β-HgS [F-43m], +1.5% (001) biaxial strain, out-of-plane dimension fixed | MACE-MPA-0 (machine-learned potential) | strain energy: 3.733 meV/atom | mean in-plane normal stress in the tension-positive convention: 1.421 GPa
zinc blende AlAs [F-43m], biaxial ε_∥ = -1%, (001) plane | GGA-PBEsol | strain energy: 1.611 meV/atom | mean in-plane normal stress in the tension-positive convention: -1.109 GPa
Ti4CoCu8Al3 [P4/mmm], biaxial ε_∥ = -0.8%, (001) plane | EAM (force field) (remark: doubtful: it relaxed to a cell whose proportions differ from the given one's by over 8%) | strain energy: 0.160 meV/atom | mean in-plane normal stress in the tension-positive convention: -0.221 GPa
C16H24Cl2N2O4 [P-1], +1% biaxial strain in the (001) plane | r²SCAN+D3(BJ) | strain energy: 0.104 meV/atom | mean in-plane normal stress in the tension-positive convention: 0.218 GPa
Ba2TlPCl2 [P-6m2], +1.5% biaxial strain in the (0001) plane | r2SCAN meta-GGA | strain energy: 2.484 meV/atom | mean in-plane normal stress in the tension-positive convention: 0.847 GPa
Mn2Fe2Pd3 [Imm2], +6.75% shear strain between [100] and [010] | PET-OMat-S (machine-learned potential) | strain energy: 19.81 meV/atom | τ: 6.912 GPa
HfSe3 [Cmcm], biaxial ε_∥ = +1%, (010) plane | r²SCAN+D3(BJ) | strain energy: 1.957 meV/atom | mean in-plane normal stress in the tension-positive convention: 1.330 GPa
ordered Mg0.75Zn0.25O [Pmmm], +2% (100) biaxial strain, out-of-plane dimension fixed | rSCAN | strain energy: 9.440 meV/atom | mean in-plane normal stress in the tension-positive convention: 8.067 GPa
Y4Ag2ZnGa [R-3m], +2.25% shear strain between [1-100] and [11-20] | SevenNet-0 (machine-learned potential) | strain energy: 0.591 meV/atom | τ: 0.354 GPa
WPd3Cu2 [P4/mmm], +2% (001) biaxial strain, out-of-plane dimension fixed | PET-OMAD-S (machine-learned potential) | strain energy: 13.44 meV/atom | mean in-plane normal stress in the tension-positive convention: 7.539 GPa
CsH5P2O8 [P-1], biaxial ε_∥ = +1.5%, (100) plane | GGA-PBEsol | strain energy: 0.134 meV/atom | mean in-plane normal stress in the tension-positive convention: 0.390 GPa
ordered Sn0.75Ge0.25Se [R3m], uniaxially strained by -0.5% along [0001] | DFT-LDA | strain energy: 0.068 meV/atom | uniaxial stress σ (positive in tension): -0.166 GPa
Pd5Ag [C2/m], +2% biaxial strain in the (001) plane, other dimensions held | EAM (force field) | strain energy: 13.54 meV/atom | mean in-plane normal stress in the tension-positive convention: 6.723 GPa
IrRh5Al8 [P2/m], biaxial ε_∥ = +1.5%, (001) plane | PET-OMat-S (machine-learned potential) | strain energy: 5.211 meV/atom | mean in-plane normal stress in the tension-positive convention: 3.633 GPa
CuIr7 [Fm-3m], -2% biaxial strain in the (001) plane | HSE06 hybrid DFT | strain energy: 22.34 meV/atom | mean in-plane normal stress in the tension-positive convention: -13.01 GPa
VSn4 [I-42m], +1% uniaxial strain along [100] | PET-OMat-S (machine-learned potential) | strain energy: -0.039 meV/atom | uniaxial stress σ (positive in tension): 0.339 GPa
LiAlSe2 [I-42d], [100] axis strained by -2.4%, remaining dimensions unchanged | PET-OMAD-S (machine-learned potential) | strain energy: 2.263 meV/atom | uniaxial stress σ (positive in tension): -1.338 GPa
InSe, two-dimensional (2D) nanosheet, uniaxial strain of +0.8% parallel to the shortest primitive vector | GGA-PBEsol | strain energy: 0.276 meV/atom | uniaxial stress as force per unit width (positive for tension): 0.388 N/m
SnO2 [Fd-3m], shear strain of +4.5% between the [110] and [001] directions | r2SCAN meta-GGA | strain energy: 7.307 meV/atom | τ: 3.486 GPa
ScICl [P1], biaxial ε_∥ = +0.75%, (001) plane | rev-vdW-DF2 | strain energy: 0.524 meV/atom | mean in-plane normal stress in the tension-positive convention: 0.497 GPa
Sr2GaP2O8F2 [P21/c], +1.5% (001) biaxial strain, out-of-plane dimension fixed | r2SCAN meta-GGA | strain energy: 3.448 meV/atom | mean in-plane normal stress in the tension-positive convention: 2.790 GPa
MoPt3 [Pm-3m], biaxial ε_∥ = -1.5%, (001) plane | HSE06 hybrid DFT (remark: doubtful) | strain energy: 7.176 meV/atom | mean in-plane normal stress in the tension-positive convention: -5.409 GPa
Ag6GeSO8 [I41/amd], +1.5% shear strain between [100] and [001] | SCAN+rVV10 (remark: doubtful: the cell isn't fully relaxed) | strain energy: 0.206 meV/atom | τ: 0.476 GPa
ordered Si0.3Ge0.7 [I-4m2], uniaxially strained by +1.6% along [100] | PET-OMAD-S (machine-learned potential) | strain energy: 1.873 meV/atom | uniaxial stress σ (positive in tension): 1.728 GPa